| Compound | Space group | Functional | Remark | Volume dependence of the magnetic moment, ∂ln m/∂ln V | Bulk modulus B [GPa] |
|---|---|---|---|---|---|
| RuMn3 | No. 63 | DFT-r2SCAN | - | 0.73 | 125 |
| Sn3AuY5 | No. 193 | DFT-r2SCAN | - | -1.51 | 66.0 |
| Mn5CrTi2B2 | No. 127 | DFT-r2SCAN | - | 2.30 | 135 |
| Y2AlSi | Amm2 | DFT-r2SCAN | - | -0.38 | 78.4 |
| SrFe2(P2O7)2 | P-1 | r²SCAN+U | - | 0.00 | 69.3 |
| PtV6Ge | No. 200 | DFT-r2SCAN | - | 19.0 | 163 |
| Al2Ir2CoMnZr2 | No. 115 | DFT-r2SCAN | - | 0.72 | 168 |
| CrFeCuS4 | No. 91 | DFT-r2SCAN | - | 1.10 | 95.1 |
| Fe4Mn2GeSi | No. 166 | DFT-r2SCAN | - | 1.69 | 139 |
| Ho6CoTe2 | P-62m | r²SCAN+rVV10 | 4f moments left out | 3.97 | 64.1 |
| Mn4Na3Te6 | No. 12 | r²SCAN+rVV10 | - | 0.12 | 21.5 |
| Ce2Co7B3 | P6/mmm | DFT-r2SCAN | - | 1.80 | 187 |